GFN1-xTB (tight binding) run on InB5N6 [P-62m], at 2 GPa finished: electron effective mass m* = 0.45 m_e